DFT results

- diphosphorus triselenide (P2Se3) (P21/c), atomically thin sheet, layer number N = 1: PBE+D3(BJ) ionization energy 5.44 eV